First-principles data

Q: What does transition-state theory on rev-vdW-DF2//r2SCAN+rVV10 give for the reaction C2H5S* + H2O → C2H6S + OH* at a full inhibitor layer of diethyl sulfide (bound by Et2S → C2H5S* + C2H5*; 2.7 per nm²) on bare W(110) slab (in-plane cell area 1.48 nm², pressure of the gas 10 Pa) (remark: r2SCAN+rVV10 missed its lab check on layers' densities and losses; the loss may only thin the layer; the reference surface relaxed to a lower form)?
A: The log10(r_net / s⁻¹) per site at 150 °C, competing reactions neglected is -13.3, the log10(r_net / s⁻¹) per site at 250 °C, competing reactions neglected is -9.7, the log10(r_net / s⁻¹) per site at 350 °C, competing reactions neglected is -7.3 and the log10(r_net / s⁻¹) per site at 450 °C, competing reactions neglected is -5.6.

Q: What does transition-state theory on rev-vdW-DF2//r2SCAN+rVV10 give for H2 adsorbed on a full inhibitor layer of (dimethylamino)dimethyl(octyl)silane (bound by SiMe2(nOct)(NMe2) → SiC12H28N* + ½ H2; 1.1 per nm²) on bare TiN(100) surface (in-plane cell area 1.78 nm², pressure of the gas 10 Pa) (remark: r2SCAN+rVV10 missed its lab check on layers' densities and losses; the reference surface relaxed to a lower form)?
A: The log10(equilibrium coverage) of the molecularly adsorbed species at 250 °C, as a fraction of sites and with reactions neglected is -10.5.

Task: estimate the transition-state theory on ωB97M-V//r2SCAN+rVV10 result for the reaction O-H* + InMe3 → O-InMe2* + CH4 (InMe3 = trimethylindium) at a full inhibitor layer of aniline (bound by aniline + OH* → C6H6N* + H2O; 4.2 per nm²) on OH-terminated amorphous HfO2 (6.7 OH nm⁻²) (in-plane cell area 1.19 nm², pressure of the gas 10 Pa) (remark: not checked against measurements; one patch of a glass that a learned potential made; with estimated vibrations).
Answer: log10(r_net / s⁻¹) per site at 150 °C, competing reactions neglected -12.9, log10(r_net / s⁻¹) per site at 250 °C, competing reactions neglected -11.0 and log10(r_net / s⁻¹) per site at 350 °C, competing reactions neglected -9.7

Q: What does r2SCAN+rVV10 give for tricarbonyl(trimethylenemethane)ruthenium adsorbed on a full inhibitor layer of (tert-butyl)(dimethylamino)dimethylsilane (bound by SiMe2(tBu)(NMe2) → SiC8H20N* + ½ H2; 1.9 per nm²) on bare Ru(0001) (1.57 nm² cell) (remark: it binds more strongly between the inhibitors)?
A: The shortest distance from the molecule's O to an inhibitor's H is 2.59 Å, the h(Ru) of the precursor above the uppermost heavy atom of the unperturbed layer is 1.4 Å and the net Bader charge of the adsorbed molecule is -0.01 e.

Task: estimate the r2SCAN+rVV10 result for trichloro(cyclopentadienyl)hafnium adsorbed on a full inhibitor layer of acetic acid (bound by AcOH → C2H3O2* + ½ H2; 6.7 per nm²), less one molecule per cell, on bare Cu(111) slab (1.48 nm² supercell) (remark: the adsorbed precursor has a lower state, perhaps behind a barrier).
Answer: minimum distance between hydrogen atoms of the molecule and hydrogen atoms of the inhibitors 2.25 Å, h(Hf) of the precursor above the uppermost heavy atom of the unperturbed layer 2.5 Å and net Bader charge of the adsorbed molecule 0.01 e

Task: estimate the transition-state theory on ωB97M-V//r2SCAN+rVV10 result for the reaction O-H* + Ru(EtCp)2 → O-Ru(EtCp)* + EtCpH (Ru(EtCp)2 = bis(ethylcyclopentadienyl)ruthenium) at a full inhibitor layer of tris(dimethylamino)(methyl)silane (bound by SiMe(NMe2)3 + H* → SiC5H15N2* + C2H7N; 1.4 per nm²), less one molecule per cell, on OH-terminated amorphous SiO2 (4.1 OH nm⁻²) (in-plane cell area 1.45 nm², pressure of the gas 10 Pa) (remark: not checked against measurements; one patch of a glass that a learned potential made; the slab has a lower form; with estimated vibrations).
Answer: log10(k_des/s⁻¹) of the gaseous product at 250 °C 1.8 and log10 of the reactive sticking coefficient at 250 °C -16.0

Q: What does r2SCAN+rVV10 give for the reaction F* + MoCl5 → Cl* + MoFCl4 at a full inhibitor layer of aniline (bound by aniline → aniline*; 0.9 per nm²) on a-Al2O3 (F coverage: 7.2 nm⁻²) (1.11 nm² supercell) (remark: not checked against measurements; one patch of a glass that a learned potential made; the slab has a lower form)?
A: The reaction energy from the separated reactants to the separated products is 0.10 eV.

Q: What does rev-vdW-DF2//r2SCAN+rVV10 give for the reaction [C4H9O3P]H* + HfCl4 → [C4H9O3P]HfCl3* + HCl at a full inhibitor layer of butylphosphonic acid (bound by BuPO3H2 → PC4H10O3* + H*; 2.8 per nm²) on wurtzite CoO(0001) with 5.7 bridging OH per nm² (a model of cobalt's native oxide) (1.40 nm² cell) (remark: not checked against measurements; a chelated product may be lower; this method nearly closes the oxide's gap)?
A: The reaction energy from the separated reactants to the adsorbed products is -1.39 eV and the reaction energy from the separated reactants to the separated products is -0.94 eV.

Q: What does optB88-vdW//r2SCAN+rVV10 give for the reaction [C4H9S]* + Ru(tmm)(CO)3 → [C4H9S]Ru(tmm)(CO)2* + CO (Ru(tmm)(CO)3 = tricarbonyl(trimethylenemethane)ruthenium) at a full inhibitor layer of butanethiol (bound by BuSH + OH* → C4H9S* + H2O; 5.8 per nm²) on hydroxylated hexagonal La2O3(0001) (10.0 OH/nm²) (1.20 nm² supercell) (remark: not checked against measurements; from a constrained structure, not a true saddle; the slab has a lower form; the surface has many forms, and lower ones may exist)?
A: The transition-state energy referenced to the reactants at infinite separation is 5.84 eV and the reaction barrier from the adsorbed state is 6.31 eV.

Q: What does optB88-vdW//r2SCAN+rVV10 give for the reaction [C8H17O3P]H* + MoCl5 → [C8H17O3P]MoCl4* + HCl at a full inhibitor layer of octylphosphonic acid (bound by OctPO3H2 → PC8H18O3* + ½ H2; 5.9 per nm²), less one molecule per cell, on bare Mo(110) (1.54 nm² cell) (remark: not checked against measurements; a higher saddle may lie on the way; from a constrained structure, not a true saddle; the adsorbed precursor is ionized, so this holds only at about one per cell; the reference layer relaxed to a lower form)?
A: The reaction barrier from the adsorbed state is 1.71 eV.

Q: What does r2SCAN+rVV10 give for the reaction O-H* + MoOCl4 → O-MoOCl3* + HCl on rutile SnO2(110) bearing 4.7 on-top (terminal) OH and 4.7 bridging OH per square nanometre (1.29 nm² supercell) (remark: other bonds change too; sensitive to the slab's thickness; the saddle covers only an earlier part of the step; the saddle covers only part of the step; the saddle may be that of another motion)?
A: The Bader charge on the reacting H atom in the transition state is 0.63 e, the Bader charge on the reacting Mo atom in the transition state is 2.53 e and the Bader charge on the reacting Cl atom in the transition state is -0.69 e.

Q: What does transition-state theory on r2SCAN+rVV10 give for the reaction Ru(tmm)(CO)3 → C7H5O3Ru* + H* (by C-H scission; Ru(tmm)(CO)3 = tricarbonyl(trimethylenemethane)ruthenium) at a full inhibitor layer of butylphosphonic acid (bound by BuPO3H2 → PC4H10O3* + ½ H2; 5.4 per nm²), less one molecule per cell, on bare Co(0001) (1.47 nm² cell, gas at 10 Pa) (remark: not checked against measurements; an unconfirmed saddle; assumes that the H is carried off; the inhibitors move aside, over an unknown barrier; the top may be a constrained point on the way into the layer; with estimated vibrations)?
A: The log10(r_net / s⁻¹) per site at 150 °C, competing reactions neglected is -20.4, the log10(r_net / s⁻¹) per site at 250 °C, competing reactions neglected is -16.8 and the log10(r_net / s⁻¹) per site at 350 °C, competing reactions neglected is -14.3.